DFT results

We ran PBEsol on Co substituting for Ir in Sc6IrTe2 (P31m) (1 in 6) and found that its ΔE<sub>sub</sub> is 1.37 eV.
When the Pd<sub>2</sub>Te<sub>3</sub>(11-20) surface (R-3m) (6.0 Å film) is calculated with HSE06 (remark: doubtful: it includes the strain energy of another functional's geometry), the surface energy γ is 0.48 J m⁻².
We ran AM05 on Sc<sub>Al</sub> (q = 0) (6-fold site) in Al<sub>5</sub>NiSc<sub>3</sub> (P31m) (27-atom cell, from the pure elements) (remark: doubtful: it includes the strain energy of another functional's geometry) and found that its E<sub>form</sub> is 1.25 eV.
When the U<sub>2</sub>N<sub>2</sub>Te(101) surface (I4/mmm) (3.7 Å film) is calculated with r2SCAN, the WF is 2.43 eV.
We ran PBEsol+DMFT on Cu<sub>2</sub>NiSr (R-3m) and found that its highest long-lived on-site d-electron moment in the paramagnetic (PM) phase is 0.114 Bohr magnetons, its instantaneous d-shell moment (maximum over sites) is 0.941 Bohr magnetons and its effective mass enhancement is 1.298.
We ran MACE-MPA-0 (machine-learned potential) on v<sub>W</sub> (q = 0) (site 1 of 3) in ordered TaW<sub>2.5</sub>Mo<sub>0.5</sub> (Pbam) (32-atom cell, from the pure elements) and found that its E<sub>form</sub> is 3.36 eV.
We ran PBEsol+DMFT on the (100) surface of CaMnSb2 (P4/nmm) (8.6 Å film) (remark: not the ground state) and found that its highest long-lived on-site d-electron moment in the paramagnetic (PM) phase is 3.224 Bohr magnetons and its instantaneous d-shell moment (maximum over sites) is 3.421 Bohr magnetons.
When Y<sub>Ca</sub> in dicalcium stannate (Pbam) (1 in 8) is calculated with PET-OMAD-S (machine-learned potential), the ΔE<sub>sub</sub> is -0.75 eV.
When Sr<sub>6</sub>SiSn<sub>2</sub> (P-62m) is calculated with PBEsol, the E<sub>form</sub> is -0.54 eV/atom.
We ran r²SCAN+D3(BJ) on the (010) surface of orthorhombic Cu2GeSe3 (Imm2) (17.5 Å film) and found that its WF is 4.81 eV.
We ran HSE06 on S<sub>Te</sub> (site 1 of 5) in Cd<sub>5</sub>MgSeTe<sub>5</sub> (Pm) (1 in 10) and found that its ΔE<sub>sub</sub> is -0.22 eV.
When Xe<sub>i</sub> (q = 0) in SnIn<sub>2</sub>MgO<sub>6</sub> (R3) (40-atom cell) is calculated with DSH, the calculated largest eigenvalue gap in the neighborhood of the Fermi level is 3.893 eV and the calculated E<sub>LUMO</sub> − E<sub>HOMO</sub> is 3.893 eV.
When Co<sub>Au</sub> in bcc gold (3.12% Co) is calculated with PBEsol, the density of states N(E) averaged over approximately E<sub>F</sub> ± 0.4 eV is 0.372 states/eV per atom, the near-E<sub>F</sub> spin polarization is -24.62 %, the cell spin magnetic moment is 1.772 Bohr magnetons and the largest on-site spin moment is 1.848 Bohr magnetons.
We ran LDA on the Al<sub>4</sub>CdAs<sub>4</sub>Se(11-20) surface (R3m) (6.1 Å film) and found that its calculated energy band gap is 0.54 eV.
When the Pb<sub>3</sub>S<sub>2</sub>Se(010) surface (P2<sub>1</sub>/m) (8.4 Å film) is calculated with HSE06, the valence band maximum below the vacuum level is 4.99 eV.
When Al3InCu2 (Fmm2) is calculated with r2SCAN, the density ρ is 5.693 g/cm^3, the avg. NN distance r<sub>NN</sub> is 2.564 Å, the unit-cell edge length a is 4.957 Å, the b is 8.780 Å, the c is 8.656 Å and the mean Al–neighbor distance (15 nearest neighbors) is 2.995 Å.